First-principles data

SiH3F + BH3 → SiH4 + BH2F (gas-phase ligand exchange) was studied in ωB97X-D3(BJ), where its Si–H internuclear separation for the new bond in the first-listed product equals 1.48 Å, its Mayer bond order of the new Si-H bond in the first product equals 0.96, its Hirshfeld charge of Si in the first product equals 0.29 e, its new B–F bond length in the second product equals 1.32 Å, its Mayer bond order (MBO) of the newly formed B–F bond in the second product equals 1.21 and its Hirshfeld charge at the B center of the second product equals 0.26 e.

Within ωB97X-D3(BJ), the oxidative addition IrCl3(g) + SiH2Cl2(g) → IrH(SiHCl2)Cl3(g) (remark: a species has a lower, rearranged form; a species is a high-lying triplet, not what would really form) is found to have a d(Si–H) of the broken bond in the product of 1.97 Å, a Mayer bond order between the formerly bonded Si and H atoms in the product of 0.27, a length of the new iridium–silicon bond in the reaction product of 2.40 Å, a MBO(Ir–Si) for the new bond in the product of 0.72, a length of the new iridium–hydrogen bond in the reaction product of 1.61 Å and a MBO(Ir–H) for the new bond in the product of 0.64.

the second transition state in the aqueous oxidation of the Si-H bond of SiH-H on an edge of a ten-atom cage cut from silicon and capped with H, as on a (100) face (a cluster model of silicon) by H2O2 with NH3 (3 further explicit waters, etchant at 1 mol/L, its parts already together, multistep oxidation; at this point: H-O forms, Si-H breaks, O-O breaks and H transfer) was studied in B3LYP-D4/C-PCM, where its length of the Si–H bond to the leaving group equals 1.602 Å and its imaginary frequency (absolute value) equals 667 cm⁻¹.

the intermediate in the aqueous oxidation of the Si-H bond of Si(SiH3)3-H (a cluster model of silicon) by HO2⁻ (4 further explicit waters, etchant at 1 mol/L, multistep oxidation; at this point: adduct) was studied in B3LYP-D4/C-PCM, where its length of the Si–H bond to the leaving group equals 1.586 Å, its Si–O bond distance (new bond) equals 1.953 Å and its ∠(new ligand–central atom–leaving group) equals 175 deg.

the second intermediate in the aqueous cleavage of the Si-H bond of Si(SiH3)F2-H (a cluster model of silicon) by OH⁻ with N(CH3)4⁺ (3 further explicit waters, etchant at 1 mol/L, its parts already together, associative path; at this point: with the bond broken and a new group on the center) was studied in B3LYP-D4/C-PCM, where its length of the Si–H bond to the leaving group equals 5.518 Å, its Si–O bond distance (new bond) equals 1.602 Å and its ∠(new ligand–central atom–leaving group) equals 30 deg.

the activated complex through which SiHCl3 and SnCl4 exchange ligands in the gas phase to form SiCl4 and SnHCl3 (singlet pathway) was studied in ωB97X-D3(BJ), where its bond-breaking Si···H distance equals 1.58 Å, its Mayer bond index of the breaking Si···H bond equals 0.58, its bond-breaking Sn···Cl distance equals 2.43 Å, its Mayer bond index of the breaking Sn···Cl bond equals 0.65, its bond-forming Si···Cl distance equals 2.35 Å and its Mayer bond order of the forming Si-Cl bond equals 0.64.

Within B3LYP-D4/C-PCM, the intermediate in the aqueous cleavage of the Si-H bond of SiH2(SiH3)-H (a cluster model of silicon) by NH2O⁻ (3 further explicit waters, etchant at 1 mol/L, associative path; at this point: adduct) is found to have a length of the Si–H bond to the leaving group of 1.564 Å, a Si–O bond distance (new bond) of 1.948 Å and a ∠(new ligand–central atom–leaving group) of 176 deg.

Within B3LYP-D4/C-PCM, the second transition state in the aqueous oxidation of the Si-H bond of SiH(GeH3)2-H (a cluster model of SiGe) by H2O2 with F⁻ (3 further explicit waters, etchant at 1 mol/L, its parts already together, multistep oxidation; at this point: H-O forms, Si-H breaks, O-O breaks and H transfer) is found to have a length of the Si–H bond to the leaving group of 1.561 Å and an imaginary frequency (absolute value) of 689 cm⁻¹.

Within B3LYP-D4/C-PCM, the second transition state in the aqueous cleavage of the Si-H bond of Si(SiH3)(OH)2-H (a cluster model of silicon) by HF with H3O⁺ (3 further explicit waters, etchant at 1 mol/L, its parts already together, associative path; at this point: Si-H breaks and 2 H transfers) is found to have a length of the Si–H bond to the leaving group of 1.734 Å and an imaginary frequency (absolute value) of 894 cm⁻¹.